ordered Sn0.25Si0.75O2 (C2/m); DFT-PBE; density ρ: 5.050 g/cm³; average nearest-neighbour interatomic distance: 1.818 Å; a-axis lattice constant: 8.666 Å; cell length b: 5.712 Å; c-axis length: 4.399 Å; interaxial angle β in the conventional cell: 91.74 °
zinc-blende TiC (F-43m); DFT-PBEsol; density ρ: 3.860 g/cm³; average nearest-neighbour interatomic distance: 2.030 Å; a-axis lattice constant: 4.688 Å; ⟨d⟩ from the Ti site to its 4 NNs: 2.030 Å; vs expt.: TiC (Fm-3m): density 4.94 g/cm³ (theoretical density)
Bi3Fe3S8 (R-3m); DFT-PBE; density ρ: 5.394 g/cm³; average nearest-neighbour interatomic distance: 2.447 Å; a-axis lattice constant: 7.705 Å; c-axis length: 18.88 Å; ⟨d⟩ from the Bi site to its 6 NNs: 2.810 Å
ordered Ga0.5Al0.5Sb (Pmn2_1); DFT-PBE; density ρ: 4.709 g/cm³; average nearest-neighbour interatomic distance: 2.688 Å; a-axis lattice constant: 4.400 Å; cell length b: 8.799 Å; c-axis length: 6.198 Å; ⟨d⟩ from the Sb site to its 4 NNs: 2.691 Å